| Formula | System | Functional | Remark | Energy relative to the monoclinic phase [meV per formula unit] |
|---|---|---|---|---|
| antipolar orthorhombic (Pbca) ZrO2 with La on 6.25% of the cation sites and V on 6.25% of the cation sites | stress-free, one quasi-random Zr28La2V2O64 cell | LDA | not checked against measurements | 21.4 |